Computed values

With HSE, we obtain for cubic Fe7Co (space group Fm-3m) a computed electronic band gap of 0.00 eV.

Calculations on triclinic C6H11NO2 (space group P-1) (under uniaxial strain of +1% in the [010] direction) with r2SCAN+D3(BJ) yield an energy difference ΔE with respect to the unstrained lattice of 0.089 meV/atom.

With GGA-PBEsol, we obtain for orthorhombic Co7Pt (space group Fmm2) (constrained to the Ru7Pt lattice) a net magnetization of 1.61 μB per atom.

With SCAN, we obtain for monoclinic K4ThO4 (space group C2/m) an electron effective mass of 0.73 m₀.

With GGA-PBEsol, we obtain for tetragonal K2Na2PoSe (space group P4/nmm) (remark: without LO-TO splitting) a highest-frequency Γ mode without LO–TO splitting of 202 1/cm.

Calculations on tetragonal TaGe2 (space group I4/mmm) with HISS yield a computed electronic band gap of 0.00 eV. Experiment gives TaGe2 (phase not stated) a band gap of 0 eV (metallic, no gap).

With RS-DDH, we obtain for triclinic C18H12N4 (space group P-1) a computed electronic band gap of 3.00 eV.

Calculations on monoclinic Ag2ZnSnOTe3 (space group Cm) with GGA-PBEsol yield a power reflection coefficient at 589 nm of 29.91 %, a real refractive index (589 nm) of 2.999, an extinction coefficient at 589 nm of 1.059, a real refractive index (193 nm) of 1.429 and an extinction coefficient at 193 nm of 2.083.